DFT results

gas-phase ion-pair formation e⁻ + AlMe2(OSiH3) → AlMe2⁺ + SiH3O⁻ + e⁻ by ωB97M-V//ωB97X-D3(BJ) (remark: not checked against measurements) => thermochemical reaction threshold ΔE(0 K) 8.78 eV
pristine TiN (100) facet, surface Ti atom (bonded to 5 N, and to N of the adsorbate; level with the adsorbate-free surface's top heavy atom; one of 3 alike) beside reacted Sn(NMe2)4 (split into C6H18N3Sn (on Ti) and C2H6N (on Ti)), coverage 0.86 per nm² by PBEsol ΔSCF on r2SCAN+rVV10 geometries (remark: its lab check passed, but had no case like this; other products may be lower) => ΔEB(Ti 2p3/2) relative to the substrate line 0.27 eV
low-k organosilicate glass (SiCOH) with a 2:3 CH3:Si ratio (Si27C18O45H54 supercell), reaction Si-CH3 + HF → Si-F + CH4 of one molecule with one Si-CH3 bond, at one 1.84 Å bond picked for a low product, with the attacked Si bonded to 3 O and 1 C, and the leaving C to 3 H and 1 Si at angles of 107°, 112° and 113° to the bond by transition-state theory on r2SCAN+rVV10 (remark: not checked against measurements; the glass is a bond-switching model; may be several orders of magnitude too high; no tunnelling or back reaction) => log10 of the rate constant in s⁻¹ from the pre-reaction complex at 25 °C -14.0, log10 of the reaction rate per bond in s⁻¹ at 25 °C, in equilibrium with the gas at 1 bar -17.0
gas-phase electron-impact dissociative ionization SnCl2(OH)2 + e⁻ → Cl⁺ + SnCl(OH)2 + 2e⁻ by r2SCAN-D4//ωB97X-D3(BJ) (remark: not checked against measurements) => thermochemical reaction threshold ΔE(0 K) 16.59 eV
bare (0001) face of ruthenium, reaction Hf(MeCp)2Me(OMe) → C14H19HfO* + H* (by C-H scission; Hf(MeCp)2Me(OMe) = methoxo(methyl)bis(methylcyclopentadienyl)hafnium) at a full inhibitor layer of (dimethylamino)trimethylsilane (bound by SiMe3(NMe2) → SiC5H14N* + ½ H2; 1.9 per nm²), less one molecule per cell,, 1.57 nm² cell by rev-vdW-DF2//r2SCAN+rVV10 (remark: not checked against measurements; an unconfirmed saddle; other bonds change too; the inhibitors move aside, over an unknown barrier) => transition-state level, with the zero of energy at the separated reactants -1.10 eV, change in transition-state energy due to the inhibitor (inhibited − uninhibited, most favorable site on each) 0.63 eV
low-density a-InGaZnO4 model with ρ = 4.75 g·cm⁻³, O atom (bonded to 1 In and 2 Ga; 3.10 Å from the defect) at interstitial H (charge +1; as a hydroxyl; nearest metals Ga at 2.4 Å, In at 2.7 Å, Ga at 3.3 Å, Zn at 3.5 Å and Ga at 3.7 Å) by DFT (r2SCAN) (remark: such values missed their lab check; a learned potential made the glass) => nuclear quadrupole coupling constant C_Q of ¹⁷O 3.75 MHz, electric-field-gradient (EFG) asymmetry η 0.68
polar orthorhombic (Pca21) ZrO2 with Ba on 3.12% of the cation sites and compensating vacancies on 1.56% of the O sites, (111) film at -3% biaxial strain, one quasi-random Zr31BaO63 cell, single domain, axis 1 the long one and 3 along the polarization as counted from fluorite by DFT (PBEsol) (remark: not checked against measurements) => stiffness matrix element C11 398 GPa, stiffness matrix element C22 345 GPa, stiffness matrix element C33 320 GPa, stiffness matrix element C23 111 GPa, stiffness matrix element C13 129 GPa, stiffness matrix element C12 168 GPa
(001)-oriented tetragonal SrTiO3 with a clean SrO-terminated surface, etch step PF3(g) → F (on 3 Sr and 1 Ti) + PF2 (on 1 O and 2 Sr) (PF3 breaking its P-F bond), 1.21 nm² cell by r2SCAN+rVV10 => zero-point energy correction to the reaction energy, from separated reactants to product 0.02 eV
NiSi2 (space group Fm-3m, #225), B-for-Si substitution by RPBE + defect scattering theory (remark: not checked against measurements; the real crystal may never be dilute in its defects) => Δρ0/c in the dilute limit 0.834 μΩ cm per at.%
gas-phase dissociation Rh(acac)(C2H4)⁺ → Rh(acac)⁺ + C2H4, acac: acetylacetonato by ωB97M-V//ωB97X-D3(BJ) (remark: not checked against measurements) => energy of dissociation at 0 K 1.71 eV
Ga vacancy decorated with 3 H near the a-HfO2/a-InGa3Zn2O8 heterointerface, 3.0 Å into the amorphous InGa3Zn2O8 from interface 1 by DFT (r2SCAN) (remark: one site in one model; includes a wider rearrangement of the stack; not checked against measurements) => E_reaction (passivation, H2 reservoir) at EF = E_midgap of amorphous InGa3Zn2O8, negative for exothermic -5.44 eV
Gd-doped, O-deficient tetragonal HfO2 (P42/nmc) with Gd on 6.25% of cation sites and compensating vacancies on 1.56% of O sites, clamped to the polar phase's (111) plane at +3% biaxial strain, in its own lowest orientation, one quasi-random Hf30Gd2O63 cell by HSE06 on r2SCAN+rVV10 geometries (remark: not checked against measurements; the tetragonal cell is distorted, and is tetragonal only on average; 4f levels left out) => calculated energy gap (counting any defect levels) 5.91 eV
HfZrO4 (space group Pc, #7), O-site vacancy adjacent to a Zr-site vacancy, polar orthorhombic phase, Hf and Zr in alternate (001) planes, charge -1, spin 1/2, on the O site with 1 Hf and 2 Zr at a mean 2.11 Å, about C1 symmetry, nucleus: O with 2 Hf at 2.10 to 2.11 Å and 1 Zr at 2.11 Å, 2.7 Å from the atom with the most spin by DD-PBE0 on HSE06 geometries (remark: this charge is never the stable one) => isotropic hyperfine parameter a for ¹⁷O -5.69 MHz, anisotropic ¹⁷O hyperfine coupling constant b (A∥ = a + 2b) -4.00 MHz, quadrupolar coupling constant χ of oxygen-17 1.26 MHz, net spin within the atom's Voronoi cell 0.021 electrons
CuNbTe2 (space group P21/m, #11), r2SCAN structure, axes b < a < c by DFT (r2SCAN) => Fermi velocity averaged over the Fermi surface 3.45 ×10⁵ m/s
Zr2Ag (space group I4/mmm), r2SCAN structure by r2SCAN + Boltzmann transport with a constant relaxation time (remark: this method missed its lab check on Hall coefficients for a constant mean free path; the mean Hall coefficient's sign depends on the scattering that is assumed) => ordinary RH at 295 K (H ∥ a, low-field limit, negative if electron-like) 5.01 ×10⁻¹⁰ m³/C, ordinary Hall coefficient R0 in the low-field limit (T = 295 K, H ∥ c, negative for electrons) 1.12 ×10⁻¹⁰ m³/C, ordinary ⟨RH⟩ (295 K, B → 0, orientation average) 3.71 ×10⁻¹⁰ m³/C
the gas-phase dissociative ionization e⁻ + ZnEt2(OMe2) → ZnEt(OMe2) + C2H5⁺ + 2 e⁻ by r2SCAN-D4//ωB97X-D3(BJ) (remark: not checked against measurements) => thermochemical reaction threshold ΔE(0 K) 10.92 eV
second transition state in the aqueous cleavage of the Si-C bond of Si(OH)3-C2H5 (a cluster model of a low-k film, as made or after a plasma) by HF, 3 further explicit waters, etchant at 1 mol/L, associative path; at this point: Si-C breaks and H transfer by B3LYP-D4/C-PCM => Si–C distance to the leaving group 2.140 Å, imaginary frequency magnitude 1332 cm^-1
sinoite (Si2N2O), Zn-for-Si substitution, charge +1, spin 3/2, about C1 symmetry, nucleus: O with 2 Si at 1.61 to 1.64 Å, 2.64 Å from the atom with the most spin by hybrid DFT (HSE06) (remark: not fully relaxed) => p-projected spin magnetization within the atom's PAW sphere 0.022 electrons
In-Ga-Zn oxide (amorphous, 1:3:6 metal atomic ratio), Zn atom (bonded to 4 O; 3.99 Å from the defect) at interstitial H (charge +1; as a hydroxyl; nearest metals Ga at 2.3 Å, Zn at 2.5 Å, In at 2.6 Å, In at 2.9 Å and Ga at 2.9 Å) by HSE06 on r2SCAN geometries (remark: such values missed their lab check; a learned potential made the glass) => ⁶⁷Zn quadrupole coupling constant (C_Q) 21.1 MHz
W (space group Im-3m, #229), P_i diffusion by r2SCAN+rVV10 on rescaled r2SCAN geometries (remark: not checked against measurements; the barrier differs much at the rougher settings that chose the path) => migration energy for three-dimensional diffusion excluding zero-point energy 0.40 eV, 3D diffusion barrier with r2SCAN zero-point correction 0.38 eV
the reaction acac* + CH3CH2OH* → Hacac* + CH3CH2O* on Rh(111), Hacac: acetylacetone (enol), acac: acetylacetonate by rev-vdW-DF2 (remark: not checked against measurements) => reaction energy with each species adsorbed separately -0.13 eV
the reaction MoCl2* → MoCl* + Cl* on Mo(110) precovered with 5.3 C per nm², 1.12 nm² cell by r2SCAN+rVV10//rev-vdW-DF2 (remark: the same calculation in rev-vdW-DF2 missed its lab check on clean surfaces' barriers; the layer has a lower arrangement that the search missed; the layer rearranges into a higher form than its reference, and a lower one may exist) => coverage-induced shift of the transition-state energy from its clean-surface value, both relative to the gas phase -0.46 eV
Si–Si oxidation reaction between the HO2⁻ anion and the Si(OH)F2–SiH3 molecular cluster model of silicon in water, 3 further explicit waters, etchant at 1 mol/L, multistep oxidation by LC-ωPBE-D3(BJ)/SMD//B3LYP-D4 (remark: this method missed its lab check) => Gibbs free energy of the reactant complex relative to the separated reactants at 25 °C -26.3 kJ mol⁻¹, free energy of TS1 with respect to the isolated reactants at 25 °C (Si–O formation with 2 H transfers) 7.6 kJ mol⁻¹, ΔG of the adduct intermediate with respect to the separate reactants at 25 °C -32.4 kJ mol⁻¹, Gibbs free energy of TS2 (Si–O formation, Si–Si and O–O cleavage, H transfer) relative to the separated reactants at 25 °C 12.6 kJ mol⁻¹, relative free energy of the product complex (PC) at 25 °C, with the sum of the isolated reactants set to zero -576.9 kJ mol⁻¹
gas-phase reaction NbBr5 → NbBr4 + Br by a collision-limit estimate on CCSD(T)//PBE0-D3(BJ) (remark: not checked against measurements) => upper-bound log10 k(p→∞) at 200 °C, with k in s⁻¹ -5.7, upper-bound log10 k(p→∞) at 300 °C, with k in s⁻¹ -1.8, upper-bound log10 k(p→∞) at 400 °C, with k in s⁻¹ 1.0